First-principles data

Compound	System	Method	Remark	Initial-state Zn 1s binding-energy shift (relative to its element's mean in the defect-free film) [eV]	Initial-state Zn 1s binding-energy shift (relative to the same atom without the defect) [eV]
amorphous gallium zinc oxide with an atomic Ga:Zn ratio of 1:2	Zn atom (bonded to 4 O and 1 H; to 4 O without the defect; 1.30 Å from the defect) at an O vacancy holding one H (charge -1; as H on metal; the missing O was bonded to 1 Ga and 2 Zn; nearest metals Zn at 1.3 Å, Zn at 2.0 Å, Ga at 2.7 Å, Ga at 3.2 Å and Ga at 3.4 Å)	r²SCAN	not checked against measurements; a learned potential made the glass; metals trap two of the electrons, and in HSE06 such forms are almost never as stable as charge +1; without the cell's charged background, about 0.2 eV higher per unit of positive charge; with the core hole its sign may differ	0.08	0.37
amorphous gallium zinc oxide with an atomic Ga:Zn ratio of 1:5	Zn atom (bonded to 4 O; 3.00 Å from the defect) at an O vacancy (charge 0; the missing O was bonded to 2 Ga and 1 Zn; nearest metals Ga at 1.5 Å, Ga at 1.5 Å, Zn at 2.1 Å, Zn at 3.0 Å and Zn at 3.4 Å)	r²SCAN	not checked against measurements; a learned potential made the glass; with the core hole its sign may differ	0.57	0.13
amorphous indium zinc oxide with an atomic In:Zn ratio of 2:1	Zn atom (bonded to 4 O; 3.08 Å from the defect) at interstitial H (charge -1; as H on metal; nearest metals In at 1.8 Å, In at 2.0 Å, Zn at 2.9 Å, Zn at 3.1 Å and In at 3.4 Å)	r²SCAN	not checked against measurements; a learned potential made the glass; usually not the lowest form at this charge; without the cell's charged background, about 0.2 eV higher per unit of positive charge; with the core hole its sign may differ	-0.18	0.03
amorphous gallium zinc oxide with an atomic Ga:Zn ratio of 1:1	Zn atom (bonded to 3 O and 1 H; to 4 O without the defect; 2.06 Å from the defect) at an O vacancy holding two H (charge +2; as one H on metal and a hydroxyl; the missing O was bonded to 1 Ga and 2 Zn; nearest metals Ga at 1.7 Å, Zn at 2.1 Å, Zn at 2.1 Å, Zn at 2.9 Å and Zn at 3.8 Å)	r²SCAN	not checked against measurements; a learned potential made the glass; without the cell's charged background, about 0.2 eV higher per unit of positive charge; with the core hole its sign may differ	1.12	1.68
amorphous InGaZnO$_4$ generated with a cooling rate of 3 K/ps	Zn atom (bonded to 5 O; 3.30 Å from the defect) at interstitial H (charge -1; as a hydroxyl; nearest metals Ga at 2.4 Å, Ga at 2.4 Å, Zn at 2.6 Å, Ga at 3.2 Å and Ga at 3.3 Å)	r²SCAN	not checked against measurements; a learned potential made the glass; it may ionize in a larger cell; metals trap two of the electrons, and in HSE06 such forms are almost never as stable as charge +1; without the cell's charged background, about 0.2 eV higher per unit of positive charge; with the core hole its sign may differ	0.07	0.19
amorphous indium zinc oxide with an atomic In:Zn ratio of 1:2	Zn atom (bonded to 4 O; 3.59 Å from the defect) at an O vacancy holding one H (charge +1; as H on metal; the missing O was bonded to 2 In and 2 Zn; nearest metals Zn at 1.9 Å, In at 2.0 Å, Zn at 2.3 Å, In at 2.4 Å and Zn at 3.3 Å)	r²SCAN	not checked against measurements; a learned potential made the glass; without the cell's charged background, about 0.2 eV higher per unit of positive charge; with the core hole its sign may differ	-0.19	-0.09
amorphous In-Zn oxide (In:Zn = 1:3)	Zn atom (with a share of the trapped electrons; neighbours O at 2.01, 2.02 and 2.04 Å; nearest metal Zn at 2.45 Å; 3.51 Å from the defect) at interstitial H (charge -1; as a hydroxyl; nearest metals Zn at 2.5 Å, Zn at 2.6 Å, Zn at 2.7 Å, Zn at 2.7 Å and Zn at 2.8 Å)	r²SCAN	not checked against measurements; a learned potential made the glass; it may ionize in a larger cell; metals trap two of the electrons, and in HSE06 such forms are almost never as stable as charge +1; includes a lasting rearrangement of the glass; without the cell's charged background, about 0.2 eV higher per unit of positive charge; with the core hole its sign may differ	0.78	0.39
amorphous multicomponent oxide with In, Ga and Zn cations in a mole ratio of 1:3:6	Zn atom (bonded to 4 O; 3.88 Å from the defect) at interstitial H (charge -1; as a hydroxyl; nearest metals Ga at 2.3 Å, Zn at 2.3 Å, Zn at 2.6 Å, Zn at 2.7 Å and Zn at 2.8 Å)	r²SCAN	not checked against measurements; a learned potential made the glass; metals trap two of the electrons, and in HSE06 such forms are almost never as stable as charge +1; without the cell's charged background, about 0.2 eV higher per unit of positive charge; with the core hole its sign may differ	-0.26	0.02
amorphous multicomponent oxide with In, Ga and Zn cations in a mole ratio of 2:1:3	Zn atom (bonded to 4 O and 1 H; to 5 O without the defect; 1.69 Å from the defect) at interstitial H (charge -1; as H on metal; nearest metals Zn at 1.7 Å, Zn at 1.7 Å, Zn at 2.5 Å, Zn at 2.7 Å and In at 3.0 Å)	r²SCAN	not checked against measurements; a learned potential made the glass; usually not the lowest form at this charge; includes a lasting rearrangement of the glass; without the cell's charged background, about 0.2 eV higher per unit of positive charge; with the core hole its sign may differ	0.62	0.70
amorphous multicomponent oxide with In, Ga and Zn cations in a mole ratio of 5:1:6	Zn atom (bonded to 4 O; to 5 O without the defect; 3.72 Å from the defect) at an O vacancy holding two H (charge 0; as two H on metals; the missing O was bonded to 4 Zn; nearest metals Zn at 1.9 Å, Zn at 1.9 Å, Zn at 1.9 Å, Zn at 2.2 Å and Ga at 3.5 Å)	r²SCAN	not checked against measurements; a learned potential made the glass; with the core hole its sign may differ	0.41	0.37
amorphous In-Zn oxide (In:Zn = 1:1)	Zn atom (bonded to 4 O; 3.31 Å from the defect) at an O vacancy (charge 0; the missing O was bonded to 3 In and 1 Zn; nearest metals Zn at 1.6 Å, In at 2.0 Å, In at 2.0 Å, In at 2.9 Å and In at 3.1 Å)	r²SCAN	not checked against measurements; a learned potential made the glass; with the core hole its sign may differ	0.27	0.06
amorphous multicomponent oxide with In, Ga and Zn cations in a mole ratio of 3:1:2	Zn atom (neighbours O at 1.91, 2.01 and 2.05 Å; H at 1.67 Å; nearest metal Zn at 2.66 Å; 1.67 Å from the defect) at an O vacancy with one H 4.0 Å away (charge -1; as H on metal; the missing O was bonded to 2 In and 2 Zn; the metals nearest to the vacant site are In at 1.3 Å, In at 1.7 Å, In at 2.8 Å, Zn at 3.8 Å and Ga at 3.8 Å)	r²SCAN	not checked against measurements; a learned potential made the glass; metals trap two of the electrons, and in HSE06 such forms are almost never as stable as charge +1; without the cell's charged background, about 0.2 eV higher per unit of positive charge; with the core hole its sign may differ	0.54	0.42
amorphous indium zinc oxide with an atomic In:Zn ratio of 1:5	Zn atom (bonded to 5 O; to 4 O without the defect; 2.96 Å from the defect) at an O vacancy with one H 4.0 Å away (charge -1; as H on metal; the missing O was bonded to 4 Zn; the metals nearest to the vacant site are In at 1.9 Å, Zn at 2.0 Å, Zn at 2.0 Å, Zn at 2.0 Å and In at 3.2 Å)	r²SCAN	not checked against measurements; a learned potential made the glass; it may ionize in a larger cell; metals trap two of the electrons, and in HSE06 such forms are almost never as stable as charge +1; without the cell's charged background, about 0.2 eV higher per unit of positive charge; with the core hole its sign may differ	-0.12	-0.24
amorphous multicomponent oxide with In, Ga and Zn cations in a mole ratio of 1:1:4	Zn atom (bonded to 4 O; 3.73 Å from the defect) at an O vacancy holding one H (charge -1; as H on metal; the missing O was bonded to 1 In, 1 Ga and 2 Zn; nearest metals Ga at 1.9 Å, Zn at 2.1 Å, In at 2.4 Å, Zn at 2.6 Å and In at 3.3 Å)	r²SCAN	not checked against measurements; a learned potential made the glass; it may ionize in a larger cell; metals trap two of the electrons, and in HSE06 such forms are almost never as stable as charge +1; without the cell's charged background, about 0.2 eV higher per unit of positive charge; with the core hole its sign may differ	0.01	-0.01
amorphous multicomponent oxide with In, Ga and Zn cations in a mole ratio of 3:1:1	Zn atom (bonded to 4 O; 2.93 Å from the defect) at an O vacancy (charge +2; the missing O was bonded to 2 In and 2 Zn; nearest metals In at 2.0 Å, In at 2.2 Å, Zn at 2.6 Å, Zn at 2.9 Å and Zn at 3.1 Å)	r²SCAN	not checked against measurements; a learned potential made the glass; includes a lasting rearrangement of the glass; without the cell's charged background, about 0.2 eV higher per unit of positive charge; with the core hole its sign may differ	-0.20	0.09
amorphous multicomponent oxide with In, Ga and Zn cations in a mole ratio of 3:2:1	Zn atom (bonded to 3 O; to 4 O without the defect; 2.51 Å from the defect) at an O vacancy (charge 0; the missing O was bonded to 1 In, 1 Ga and 2 Zn; nearest metals Ga at 1.7 Å, Zn at 2.0 Å, In at 2.4 Å, Zn at 2.5 Å and Ga at 3.2 Å)	r²SCAN	not checked against measurements; a learned potential made the glass; with the core hole its sign may differ	0.24	0.34